Simulation summary

With harmonic transition-state theory on r2SCAN+rVV10//rev-vdW-DF2, we obtain for the elementary step SiH(CH₃)₃* → Si(CH₃)₃* + H* on Br-covered Mo(110) with 5.3 preadsorbed Br atoms per nm² (in-plane cell area 1.12 nm²) (remark: the same calculation in rev-vdW-DF2 missed its lab check on clean surfaces' barriers; the layer rearranges into a higher form than its reference, and a lower one may exist; any barrier to entering the layer is left out; may be too fast, as any rise to the separated fragments isn't counted) a log10(sr) at 300 °C, with sr the reactive sticking coefficient without blocking by the layer of -1.1.

With harmonic transition-state theory on r2SCAN+rVV10//rev-vdW-DF2, we obtain for the reaction HI* → H* + I* on Ru(0001) precovered with 1.3 dmbd per nm² (1.59 nm² cell, dmbd: 2,3-dimethylbutadiene) (remark: the same calculation in rev-vdW-DF2 missed its lab check on clean surfaces' barriers; any barrier to entering the layer is left out) a log10(sr) at 300 °C, with sr the reactive sticking coefficient without blocking by the layer of 0.0.

With harmonic transition-state theory on rev-vdW-DF2, we obtain for the reaction Rh(CH2CHCH2)(CO)2* → Rh(CH2CHCH)(CO)2* + H* on Rh(211) precovered with 7.5 CO per nm² (1.07 nm² cell) (remark: this method missed its lab check on clean surfaces' barriers; the barrier may be too high, as the path starts above the reactants' lowest state; the layer rearranges into a higher form than its reference, and a lower one may exist; may be too fast, as any rise to the separated fragments isn't counted) a log10(sr) at 300 °C, with sr the reactive sticking coefficient without blocking by the layer of 0.0.

Calculations on MoO₂Br₂* dissociation into MoOBr₂* and O* on Si-terminated Mo₃Si(110) with 17.7 preadsorbed Mo atoms per nm² (in-plane cell area 1.35 nm²) with harmonic transition-state theory on r2SCAN+rVV10//rev-vdW-DF2 (remark: the same calculation in rev-vdW-DF2 missed its lab check on clean surfaces' barriers; the barrier may be too high, as the path starts above the reactants' lowest state; may be too fast, as any rise to the separated fragments isn't counted) yield a log10 γ at 300 °C, γ = reaction probability per gas-surface collision of 0.0.

Calculations on the reaction Al(CH3)3* → Al(CH3)2* + CH3* on Al-terminated Al3Ti(110) precovered with 3.6 N(CH3)2 per nm² (1.4 nm² cell) with harmonic transition-state theory on r2SCAN+rVV10//rev-vdW-DF2 (remark: the same calculation in rev-vdW-DF2 missed its lab check on clean surfaces' barriers; the layer rearranges into a higher form than its reference, and a lower one may exist; the barrier may be far too high, as the top wasn't joined to the reactant; no saddle, as the path falls straight to the products; further bonds break past the saddle) yield a log10(sr) at 300 °C, with sr the reactive sticking coefficient without blocking by the layer of -10.3.

Calculations on the reaction Ir(MeCp)(chd)* → Ir(chd)* + (MeCp)* on Ir(111) precovered with 7.4 O per nm² (1.61 nm² cell, chd: 1,3-cyclohexadiene) with harmonic transition-state theory on RPBE//rev-vdW-DF2 (remark: the path may rise further; any barrier to entering the layer is left out; only an estimate, as no saddle converged; may be too fast, as any rise to the separated fragments isn't counted) yield a log10(sr) at 300 °C, with sr the reactive sticking coefficient without blocking by the layer of -21.1.

With harmonic transition-state theory on r2SCAN+rVV10//rev-vdW-DF2, we obtain for the reaction Cu(dmap)2* → Cu(CH3N(CH3)CH2C(CH3)O)(dmap)* + H* on Al-terminated θ-CuAl2(001) precovered with 16.4 H per nm² (1.83 nm² cell, dmap: 1-dimethylamino-2-propoxide) (remark: the same calculation in rev-vdW-DF2 missed its lab check on clean surfaces' barriers; the saddle has no imaginary mode on a rigid slab; the surface itself rearranges; the layer rearranges into a higher form than its reference, and a lower one may exist; may include a further rebuilding of the surface; may be too fast, as any rise to the separated fragments isn't counted) a log10(sr) at 300 °C, with sr the reactive sticking coefficient without blocking by the layer of 0.0.

Calculations on the reaction SiH₃Cl* → SiH₃* + Cl* on Si-terminated CoSi₂(111) precovered with 9.9 Cl per nm² (in-plane cell area 1.12 nm²) with harmonic transition-state theory on optB88-vdW//rev-vdW-DF2 (remark: the same calculation in rev-vdW-DF2 missed its lab check on clean surfaces' barriers; the layer has a lower arrangement that the search missed; the saddle has no imaginary mode on a rigid slab; the layer rearranges into a higher form than its reference, and a lower one may exist; may include a further rebuilding of the surface; DFT didn't follow the whole path) yield a log10(sr) at 300 °C, with sr the reactive sticking coefficient without blocking by the layer of -38.0.

Calculations on surface Co(CH₂CHCH₂)(CO)₃ splitting into Co(CO)₃ and CH₂CHCH₂, all adsorbed, on Co/Si-terminated CoSi(100) precovered with 15.4 H per nm² (in-plane cell area 1.56 nm²) with harmonic transition-state theory on optB88-vdW//rev-vdW-DF2 (remark: the same calculation in rev-vdW-DF2 missed its lab check on clean surfaces' barriers; DFT didn't follow the whole path; may be too fast, as any rise to the separated fragments isn't counted) yield a log10(sr) at 300 °C, with sr the reactive sticking coefficient without blocking by the layer of -5.8.

With harmonic transition-state theory on RPBE//rev-vdW-DF2, we obtain for the reaction Ta(CH3)3Cl2* → Ta(CH3)3Cl* + Cl* on Si-terminated TaSi2(10-12) precovered with 7.9 Cl per nm² (1.53 nm² cell) (remark: the layer has a lower arrangement that the search missed; the surface itself rearranges; counts from the reactant's rearranged layer; the top may be too high, as its layer is in a higher form than the reactant's; may include a further rebuilding of the surface; no saddle was found on the path; may be too fast, as any rise to the separated fragments isn't counted) a log10(sr) at 300 °C, with sr the reactive sticking coefficient without blocking by the layer of -21.3.